DFT results

Within r²SCAN, rhodium triphosphide (RhP3) (space group Im-3) is found to have an enthalpy of formation of -0.67 eV/atom.

Within HSE06+D3, AgCuHgSiSe4 (space group I-4) is found to have an enthalpy of formation of -0.34 eV/atom.